First-principles data

Calculations on a Mn monomer on Cu(110) with transition-state theory on r2SCAN+rVV10 (remark: this method missed its lab check on barriers; only a scale, as the barrier is under 3 kT) yield a jump rate per path along the easiest diffusion direction at 400 °C of 1.7e+11 s⁻¹. With transition-state theory on RPBE with r2SCAN+rVV10's prefactor, we obtain for a single Mn adatom on 1.5% biaxially tensile-strained Ag(111) (remark: not checked against measurements; only a scale, as the barrier is under 3 kT) a jump rate per path along the easiest diffusion direction at 25 °C of 3.3e+11 s⁻¹, a jump rate per path along the easiest diffusion direction at 100 °C of 4.5e+11 s⁻¹, a jump rate per path along the easiest diffusion direction at 250 °C of 6.5e+11 s⁻¹ and a jump rate per path along the easiest diffusion direction at 400 °C of 8e+11 s⁻¹. Calculations on a single Mo atom adsorbed on the Ir(111) surface at 1/4 ML C coverage with transition-state theory on RPBE (remark: not checked against measurements; the search for paths was incomplete; a lower route may have been missed; the added element's arrangement is assumed; the prefactor is assumed, and may be tenfold off) yield a jump rate per path along the easiest diffusion direction at 25 °C of 2.6e-17 s⁻¹, a jump rate per path along the easiest diffusion direction at 100 °C of 2.6e-11 s⁻¹, a jump rate per path along the easiest diffusion direction at 250 °C of 0.00020 s⁻¹ and a jump rate per path along the easiest diffusion direction at 400 °C of 1.4 s⁻¹. With transition-state theory on r2SCAN+rVV10, we obtain for Co on Ru(0001)-supported pseudomorphic bilayer Mo (one adatom) (remark: not checked against measurements; functionals disagree on its spin; the added element's arrangement is assumed) a jump rate per path along the easiest diffusion direction at 25 °C of 3.7e+08 s⁻¹, a jump rate per path along the easiest diffusion direction at 100 °C of 2.1e+09 s⁻¹, a jump rate per path along the easiest diffusion direction at 250 °C of 1.5e+10 s⁻¹ and a jump rate per path along the easiest diffusion direction at 400 °C of 4.4e+10 s⁻¹. With transition-state theory on RPBE with r2SCAN+rVV10's prefactor, we obtain for a Ta monomer on Pt(100) (remark: the same calculation in r2SCAN+rVV10 missed its lab check on barriers; the adatom is metastable, as it's lower once it enters or rearranges the surface) a jump rate per path along the easiest diffusion direction at 25 °C of 2.2e-22 s⁻¹, a jump rate per path along the easiest diffusion direction at 100 °C of 1.5e-15 s⁻¹, a jump rate per path along the easiest diffusion direction at 250 °C of 1e-07 s⁻¹ and a jump rate per path along the easiest diffusion direction at 400 °C of 0.0021 s⁻¹. With transition-state theory on r2SCAN+rVV10 with PBEsol's prefactor, we obtain for one adsorbed Al atom on a (111)-oriented Rh substrate compressed by 3% along both in-plane directions (remark: not checked against measurements; the slab's magnetism may be an artefact) a jump rate per path along the easiest diffusion direction at 25 °C of 4.9e+09 s⁻¹, a jump rate per path along the easiest diffusion direction at 100 °C of 1.8e+10 s⁻¹ and a jump rate per path along the easiest diffusion direction at 250 °C of 8.4e+10 s⁻¹. Calculations on one adsorbed Pt atom on a (110)-oriented Mo substrate compressed by 1.5% along both in-plane directions with transition-state theory on r2SCAN+rVV10 (remark: not checked against measurements) yield a jump rate per path along the easiest diffusion direction at 25 °C of 100 s⁻¹, a jump rate per path along the easiest diffusion direction at 100 °C of 10000 s⁻¹, a jump rate per path along the easiest diffusion direction at 250 °C of 2.1e+06 s⁻¹ and a jump rate per path along the easiest diffusion direction at 400 °C of 3.9e+07 s⁻¹. With transition-state theory on r2SCAN+rVV10 with PBEsol's prefactor, we obtain for a Mg monomer on Zr(0001) (remark: this method missed its lab check on barriers; the slab's magnetism may be an artefact; only a scale, as the barrier is under 3 kT) a jump rate per path along the easiest diffusion direction at 25 °C of 6.9e+11 s⁻¹, a jump rate per path along the easiest diffusion direction at 100 °C of 9.1e+11 s⁻¹, a jump rate per path along the easiest diffusion direction at 250 °C of 1.2e+12 s⁻¹ and a jump rate per path along the easiest diffusion direction at 400 °C of 1.5e+12 s⁻¹. Calculations on a single Pd_ad on Si(111) with all top-layer Si atoms singly H-terminated with transition-state theory on rev-vdW-DF2 with r2SCAN+rVV10's prefactor (remark: the same calculation in r2SCAN+rVV10 missed its lab check on barriers; the adatom is metastable, as it's lower once it enters or rearranges the surface; it lies within the top layers, so is no ordinary adatom; the saddle lies beneath the surface; only a scale, as the barrier is under 3 kT) yield a jump rate per path along the easiest diffusion direction at 400 °C of 2.1e+11 s⁻¹.